Computed values

compound	symmetry	case	expt.	theory	remark	result
monoclinic AuAsO2	P21/m	+1.6% biaxial strain in the (001) plane	-	DFT (r2SCAN)	doubtful: this method may have relaxed the cell to another structure than the given one	calculated smallest direct gap 2.197 eV
ilmenite-type LN	-	-	LiNbO3 (R3c): smallest direct gap 4.3 eV (single crystal, 298 K, direct transition)	QSGW	-	calculated smallest direct gap 6.994 eV
tetragonal BSi2As	I-42d	+0.75% biaxial strain in the (001) plane	-	hybrid DFT (HSE06)	-	calculated smallest direct gap 0.642 eV; energy relative to the unstrained cell 1.323 meV/atom; mean in-plane stress, positive in tension 1.759 GPa
rhombohedral gallium(III) oxide	R3m	-0.5% biaxial strain in the (0001) plane	unstrained Ga2O3 (β, monoclinic, C2/m): smallest direct gap 4.76 eV	AM05	-	calculated smallest direct gap 2.097 eV
monoclinic NaRbBi2Te4	C2	-	-	M06-HF	-	calculated smallest direct gap 6.251 eV
ZnO	P63mc	-	ZnO (hexagonal, P63mc): band gap 3.3 eV	hybrid DFT (HSE06)	-	calculated smallest direct gap 2.407 eV
AgCuZnSiSe4	I-4	-	-	hybrid DFT (HSE06)	-	calculated smallest direct gap 1.469 eV
orthorhombic Al3As2Sb	Imm2	-	-	DFT (PBEsol)	-	calculated smallest direct gap 0.983 eV
orthorhombic SrMgZn2F8	Cmmm	-	-	DFT (r2SCAN)	-	calculated smallest direct gap 5.671 eV
rhombohedral Be3CdZn3Te7	R3m	-	-	HISS	-	calculated smallest direct gap 2.628 eV
monoclinic InAlS2	C2/c	-	-	AK13	-	calculated smallest direct gap 1.211 eV
tetragonal Y2VAsO8	I-4m2	-	-	DFT (PBEsol)	-	calculated smallest direct gap 3.466 eV